Formula	Symmetry	Method	Formation energy from the elements [eV per atom]
O7 Sb1 Tl3	Cmcm, no. 63	r2SCAN	-1.03